Calculated properties

r2SCAN meta-GGA run on MgIn5S8 (F-43m) finished: calculated band gap = 0.00 eV
r2SCAN meta-GGA run on La2TiO5 (Pnma) finished: κ_lat along the a axis at 300 K from the phonon Boltzmann equation in r2SCAN = 2.06 W/m-K, κ_lat,b (300 K, BTE, r2SCAN) = 4.37 W/m-K, lattice thermal conductivity κ_L in the c direction at 300 K from the phonon BTE with the r2SCAN functional = 1.96 W/m-K, r2SCAN BTE mean free path Λ_50 at 50% thermal conductivity accumulation at 300 K = 15.1 nm, mean κ_lat at 300 K with no phonon–isotope scattering (r2SCAN phonon BTE) = 2.80 W/m-K, four-phonon contribution to the total scattering rate of heat-carrying phonons at 300 K (BTE, r2SCAN) = 13.6 %
r2SCAN meta-GGA run on Sc2TcSi2 (No. 12) finished: bulk elastic modulus = 123 GPa
r²SCAN+U run on La2MgMnO6 (R-3), gap: HSE06, wavelength: 193, thickness: 500 finished: calculated E_P at the smallest direct gap = 0.00 eV